r²SCAN predicts that CaMoO3(SeO3) (P-1, no. 2) has an average electron effective mass of 2.20 mₑ.

r2SCAN+rVV10 gives La4Sb2PTe (P2/m) a plasma frequency of 3.13 eV, an RMS Fermi velocity of 6.62 ×10⁵ m/s, an interconnect figure of merit ρλ of 33.3 ×10⁻¹⁶ Ω m², a min. plasma freq. of 3.03 eV, a plasma frequency along the direction where it is highest of 3.19 eV and a ρλ along the most favorable axis of 32.0 ×10⁻¹⁶ Ω m².

r²SCAN gives SrMg2Cd4 (I4/mmm) a spectral reflectance R(λ) at 450 nm of 74 %, a spectral reflectance R(λ) at 550 nm of 75 %, a spectral reflectance R(λ) at 633 nm of 74 % and a spectral reflectance R(λ) at 650 nm of 73 %.

r²SCAN gives Sc2Ni4GaSi3 (P-4m2, no. 115) an average volume per atom of 14 Å^3/atom.

r²SCAN gives CuV3(PO4)6 (R3, no. 146) a Pugh ratio (K/G) of 1.40, a longitudinal speed of sound of 6.40 km s⁻¹, a shear wave velocity of 3.87 km s⁻¹, a Debye-averaged speed of sound of 4.28 km s⁻¹, a Debye temperature (Θ_D) of 551 K and a minimal lattice thermal conductivity (k_min) of 1.5 W/m·K.

r²SCAN gives CaTiO3 (Cmcm, no. 63) an average electron effective mass of 0.79 mₑ.

r2SCAN+U predicts that La2MgWO6 (P-1, no. 2) has an energy above hull (E_hull) of 40 meV per atom and a mass density of 7.61 g/cm3.

r²SCAN predicts that PbHBrF2 (P2_1/m, no. 11) has an energy above hull (E_hull) of 19 meV per atom, a cohesive energy of 3.40 eV/atom, a mass density of 6.46 g/cm3 and a formation enthalpy with spin-orbit coupling of -1.686 eV/atom.